DFT results

[PBEsol] rutile TiO2, (100) film at +2% biaxial strain, space group Pnn2 (remark: not checked against measurements): strain energy E_strain relative to the zero-stress cell = 22.7 meV per formula unit, mean in-plane stress (positive for tension) = 5.5 GPa